Calculated properties

formula	case	theory	remark	relative energy (wurtzite phase = 0) [meV per formula unit]
zincblende ZnO with 2.08% Ce and 2.08% charge-compensating vacancies on the cation sublattice	fully relaxed Zn₄₆CeO₄₈ supercell, one special quasi-random structure	r2SCAN meta-GGA	not checked against measurements	17.7
zincblende ZnO with 4.17% Sn and 4.17% charge-compensating vacancies on the cation sublattice	fully relaxed Zn₄₄Sn₂O₄₈ supercell, one special quasi-random structure	DFT-LDA	not checked against measurements	22.0
GaN with dual cation substitution by Mg (4.17%) and Ta (2.08%) in the layered-hexagonal (h-BN-type) phase, layers held planar	fully relaxed Ga₄₅Mg₂TaN₄₈ supercell, one special quasi-random structure	DFT-LDA	not checked against measurements	427.0
Al₀.₆₇Sc₀.₃₃N with dual cation substitution by Zn (2.08%) and Hf (2.08%) in the layered-hexagonal (h-BN-type) phase, layers held planar	fully relaxed Al₃₀Sc₁₆HfZnN₄₈ supercell, one special quasi-random structure	r2SCAN+rVV10	not checked against measurements	67.6
layered hexagonal (held flat) AlN with Mg on 12.5% of the cation sites and Zr on 12.5% of the cation sites, with the dopants filling whole columns along c	supercell of Al₃₆Mg₆Zr₆N₄₈, σ_ij = 0 for all components	r2SCAN+rVV10	not checked against measurements	154.0
Na/In co-doped rocksalt ZnO with 16.7% Na and 16.7% In on the cation sites	fully relaxed Zn₃₂Na₈In₈O₄₈ supercell, one special quasi-random structure	DFT-LDA	the same calculation in r2SCAN+rVV10 missed its lab check	-4.9
AlN with dual cation substitution by Ga (4.17%) and La (4.17%) in the layered-hexagonal (h-BN-type) phase, layers held planar	fully relaxed Al₄₄Ga₂La₂N₄₈ supercell, one special quasi-random structure	HSE06 on r2SCAN+rVV10 geometries	not checked against measurements	271.4
B3-type AlN with cation-site occupancies of 8.33% Sr and 8.33% Si	fully relaxed Al₄₀Sr₄Si₄N₄₈ supercell, one special quasi-random structure	r2SCAN+rVV10	not checked against measurements	26.8
Mg/Mo co-doped rocksalt AlN with 6.25% Mg and 2.08% Mo on the cation sites	fully relaxed Al₄₄Mg₃MoN₄₈ supercell, one special quasi-random structure	DFT-LDA	the same calculation in r2SCAN+rVV10 missed its lab check	141.7
B3-type GaN with cation-site occupancies of 6.25% Mg and 2.08% Mo	fully relaxed Ga₄₄Mg₃MoN₄₈ supercell, one special quasi-random structure	HSE06 on r2SCAN+rVV10 geometries	not checked against measurements	13.0
layered hexagonal phase of ZnO with a manganese cation fraction of 33.3%, constrained to stay flat	fully relaxed Zn₃₂Mn₁₆O₄₈ supercell, one special quasi-random structure	r2SCAN+rVV10	not checked against measurements; an electronic state is unsure; a structure has almost no gap, so the k-mesh may be too coarse; sensitive to the k-mesh or electronic state	70.5
layered hexagonal (held flat) AlN with B on 12.5% of the cation sites and Gd on 12.5% of the cation sites	stress-free, one quasi-random Al36B6Gd6N48 cell	HSE06 on r2SCAN+rVV10 geometries	not checked against measurements	290.2
AlN with dual cation substitution by Zn (4.17%) and Sn (4.17%) in the layered-hexagonal (h-BN-type) phase, layers held planar	fully relaxed Al₄₄Zn₂Sn₂N₄₈ supercell, one special quasi-random structure	HSE06 on r2SCAN+rVV10 geometries	not checked against measurements	245.3